{"formula": "interstitial O near the interface of amorphous Al2O3 on amorphous InGa3Zn2O8", "case": "4.4 Å into the amorphous InGa3Zn2O8 from interface 1, bonded to 1 In + 2 O at charge +2, bonded to 1 Ga + 1 In + 1 Zn at charge -2", "xc": "r²SCAN", "remark": "one site in one model; the glass itself may hold the carrier; the defect moves or rebonds away from this site; its depth differs with its charge; the same calculation in HSE06 missed its lab check", "trap energy ET − EV for the 0/-2 transition, with respect to the a-InGa3Zn2O8 valence band [eV]": 0.65}